First-principles data

| formula | system | functional | remark | NQCC C_Q for ¹⁷O [MHz] |
|---|---|---|---|---|
| amorphous In-Zn oxide (In:Zn = 1:3) | O atom (bonded to 4 Zn; 3.88 Å from the defect) at interstitial H (charge -1; as H on metal; nearest metals Zn at 1.6 Å, Zn at 1.9 Å, In at 2.9 Å, Zn at 3.0 Å and Zn at 3.0 Å) | HSE06 on r2SCAN geometries | such values missed their lab check; a learned potential made the glass; usually not the lowest form at this charge | 2.82 |